DFT results

crystal  system  theory  remark  Sc-Cl distance in the transition state (breaking bond) [Å]  magnitude of the transition state's imaginary frequency (rigid slab) [cm-1]  net Bader charge on the adsorbate in the transition state [e]  zero-point correction to the forward barrier [eV]
reaction ScCp2Cl* → ScCp2* + Cl* on Al/Sc-terminated Al3Sc(111) precovered with 10.3 Sc per nm²  simulation cell of 2.03 nm² in the surface plane  rev-vdW-DF2  the program warned about an electronic state  3.04  57  -2.57  -0.03